Computed values

According to r2SCAN+rVV10, the band of the rock of SiH3 bonded to Si (2 modes per cell) at the reacting site after the step Si2H6(g) → Si2H5* + H* (at two bonded surface atoms (bare Ge and bare Ge)) on H/Si(110) (H-capped everywhere but the reacting site) (1.3 nm² cell) (remark: the product may have lower forms) has a mean harmonic wavenumber weighted by IR intensity of 510 cm-1 and a harmonic frequency of the deuterated isotopologue (D replacing H) of 384 cm-1.
At the GGA-PBEsol level, the band of the Mo-C stretch of C bonded to Mo and O (mixed with the skeletal bend at C bonded to Mo and O; the higher in wavenumber of 2 such; one mode per cell) at the reacting site after the step Mo(CO)6 → Mo(CO)5* + CO on hydroxylated α-cristobalite SiO2(101) (single silanols, 4.9 OH/nm²) (1.6 nm² cell) (remark: such values missed their lab check in r2SCAN+rVV10; the product may have lower forms) shows a vibrational frequency in the harmonic approximation of 492 cm-1.